Calculated properties

Task: estimate the optB88-vdW//rev-vdW-DF2 result for the reaction HF* → F* + H* on Mo(110) precovered with 7.1 F per nm² (1.12 nm² cell) (remark: the same calculation in rev-vdW-DF2 missed its lab check on clean surfaces' barriers; any barrier to entering the layer is left out).
Answer: ETS − E(gas-phase reactant) 0.21 eV

Q: What does r2SCAN+rVV10//rev-vdW-DF2 give for the reaction CH2CHCHCO* + O* → CHCHCHCO* + OH* on Rh(211) (remark: the same calculation in rev-vdW-DF2 missed its lab check; the slab's lower magnetic state isn't used)?
A: The Ea relative to separately adsorbed reactants is 1.24 eV.

Q: What does rev-vdW-DF2 give for the reaction Ni(iPr-amd)2(g) → Ni(s) + 2 CH3CH(CH3)NCHCH3(g) + 2 CH3CN(g) + C2H4(g) + H2(g) (iPr-amd: N,N'-diisopropylacetamidinate) (remark: this method missed its lab check, putting depositions too far uphill)?
A: The reaction energy from total electronic energies is 3.22 eV, the Gibbs free energy of reaction at 200 °C and 1 bar partial pressure of each gas is -1.40 eV, the Gibbs free energy of reaction at 300 °C and 1 bar partial pressure of each gas is -2.23 eV and the Gibbs free energy of reaction at 400 °C and 1 bar partial pressure of each gas is -3.06 eV.

Task: estimate the PBE0-D3(BJ)//ωB97X-D3(BJ) result for gaseous Zr(NH2)2 (name: diamidozirconium) (remark: not checked against measurements; a ground state's spin is unsure).
Answer: adiabatic ionization energy (AIE) 5.92 eV, VEA 0.37 eV and EA_ad 0.45 eV

Task: estimate the B3LYP-D4/C-PCM result for the second transition state in the aqueous oxidation of the Si-Si bond of SiH2(OH)-SiH2PH2 (a cluster model of phosphorus-doped silicon) by H2O2 (3 further explicit waters, etchant at 1 mol/L, multistep oxidation; at this point: 2 H transfers).
Answer: d(Si–Si) for the bond to the leaving group 2.372 Å and imaginary-mode frequency νi (magnitude) 456 cm^-1

Task: estimate the HISS result for hydrogen-occupied oxygen vacancy (one H) in a-In-Ga-Zn-O, metal atomic ratio In:Ga:Zn = 3:1:1 (at EF = E_CBM, against ½O₂ and ½H₂) (remark: a learned potential made the glass; not checked against measurements; some of its traps are shallow in r2SCAN, and may ionise in a larger cell).
Answer: site-to-site variation (standard deviation) of ΔHf for the defect with charge -1 0.72 eV

Task: estimate the LAK on r2SCAN geometries result for an O atom (bonded to 2 Ga and 1 Zn; 2.81 Å from the defect) at interstitial H (charge -1; as H on metal; nearest metals Zn at 1.6 Å, Ga at 2.2 Å, Ga at 2.4 Å, Ga at 2.9 Å and Ga at 3.0 Å) in amorphous Ga-Zn mixed oxide with a molar Ga-to-Zn ratio of 1:1 (remark: such values missed their lab check; a learned potential made the glass; usually not the lowest form at this charge).
Answer: ¹⁷O quadrupole coupling constant (C_Q) 4.69 MHz

Q: What does transition-state theory on rev-vdW-DF2//r2SCAN+rVV10 give for the reaction O-H* + O-HfCl3* → (O)2HfCl2* + HCl (later ligand exchange; following O-H* + HfCl4 → O-HfCl3* + HCl; the grafted Hf is bonded to one O and two OH of the surface) on hydroxylated hexagonal La₂O₃(0001) at a coverage of 10.0 OH per nm² (in-plane supercell area 1.20 nm²) (remark: r2SCAN+rVV10 missed its lab check on barriers; a lower path may exist; the products lie above the transition state; the saddle may be that of another motion)?
A: The log10 of the rate constant in s⁻¹ at 100 °C is -6.2, the log10 of the rate constant in s⁻¹ at 200 °C is -1.9, the log10 of the rate constant in s⁻¹ at 300 °C is 0.9 and the log10 of the rate constant in s⁻¹ at 400 °C is 2.9.